Computed values

formula & space group & system & theory & result \\
\hline
PdPtSi$_{2}$ & P2$_{1}$/m, #11 & - & PET-OMat-S (machine-learned potential) & average volume per atom 15 Å³/atom \\
ordered Zr$_{0.5}$Ti$_{0.5}$Si & Pmn2$_{1}$, #31 & uniaxial strain ε = -3% along [001] & PBE+rVV10L & DOS within ~0.2 eV of E$_{F}$ 0.277 states/eV per atom \\
BiCs$_{2}$F$_{6}$Rb & Fm$\bar{3}$m, #225 & +1.6% biaxial (001) strain at constant perpendicular cell length & DFT-PBE & strain energy 2.145 meV/atom; half-trace of the in-plane stress tensor (compression negative) 0.930 GPa \\
BrIK$_{6}$O$_{2}$ & P4/mmm, #123 & - & DFT-PBE & CBM effective mass 0.33 m0 \\
C$_{2}$N$_{3}$Nb$_{4}$Ti & R$\bar{3}$m, #166 & - & PET-MAD-S 1.6 (machine-learned potential) & incompressibility 258 GPa \\
GeSi$_{2}$ & C2/m, #12 & - & DFT-PBEsol & shortest Ge nearest-neighbour distance 2.401 angstrom; d$_{max}$ from Ge to its first coordination shell 2.460 angstrom \\
NaSb$_{2}$ & C2/m, #12 & - & DFT-PBE & average volume per atom 33 Å³/atom \\
GaSb$_{2}$Sc & R$\bar{3}$m, #166 & - & PW91 & average volume per atom 26 Å³/atom \\
C$_{2}$CaIn$_{2}$ & P2/m, #10 & - & DFT-PBEsol & average volume per atom 18 Å³/atom \\
Ga$_{2}$NP & P3m1, #156 & fixed Al$_{2}$NP cell & PET-OMAD-S (machine-learned potential) & incompressibility 125 GPa \\
Au$_{3}$CuSn$_{4}$ & C2/m, #12 & biaxially strained by +1% in the (001) plane & DFT (r2SCAN) & cell parameter a 13.29 angstrom; lattice constant b 4.380 angstrom; c 7.400 angstrom; volumetric mass density 10.61 g cm⁻³; average nearest-neighbor distance 2.734 angstrom; shortest Au nearest-neighbour distance 2.626 angstrom \\
hexagonal diamond Si & P63/mmc & +1% uniaxial strain along [1-100], other dimensions held & DFT-PBEsol & average nearest-neighbor distance 2.355 angstrom; shortest Si nearest-neighbour distance 2.355 angstrom; d$_{max}$ from Si to its first coordination shell 2.370 angstrom \\